DFT results

A surface Ru atom (bonded to H and 9 Ru; 1.2 Å below the adsorbate-free surface's top heavy atom) beside intact adsorbed trimethyl(pyrrolidino)silane on Ru(0001) surface with a 1/4 ML p(2×2) oxygen adlayer in hcp hollow sites (at a coverage of 0.99/nm²) was studied in r2SCAN+rVV10, where its r(Ru-H) equals 1.94 angstrom, its lower end of the Ru–Ru bond-length range equals 2.57 angstrom and its largest bond length d(Ru–Ru) equals 2.72 angstrom.